Calculated properties

crystal & space group & case & theory & remark & surface energy σ [J m⁻²] \\
\hline
NdY3S6 & P2_1/m & (010) slab, 3.9 Å thick & MACE-MPA-0 (machine-learned potential) & - & 0.4 \\
CaPtSiGe2 & I4mm & (100) slab, 17.4 Å thick & r2SCAN & - & 0.8 \\
Mg5Pt6Al & Immm & (001) surface, 12.4 Å film & PBEsol & - & 1.6 \\
TaVMoC2 & R3m & (11-20) slab, 9.1 Å thick & HSE06 & doubtful: it includes the strain energy of another functional's geometry & 3.2 \\